Simulation summary

formula, functional, remark, result
Ru_W in free-standing monolayer 2H-WS2, DFT-HSE06, "a hybrid suits the metal reservoir poorly; a lower bound, as the guest's own compounds aren't counted; not checked against measurements", "formation enthalpy of the neutral defect, ΔHf(q = 0), W-rich, Ru chemical potential set by hcp Ru 2.75 eV; formation enthalpy of the neutral defect, ΔHf(q = 0), S-rich, Ru chemical potential set by hcp Ru 0.01 eV"
single Nb-for-Mo substitution in a freestanding 2H-MoS2 monolayer strained in plane to εxx = εyy = +2%, DFT-HSE06, "a lower bound, as the guest's own compounds aren't counted; not checked against measurements", "formation energy of the neutral defect, Mo-rich, relative to body-centred cubic Nb -0.64 eV; formation energy of the neutral defect, S-rich, relative to body-centred cubic Nb -3.52 eV"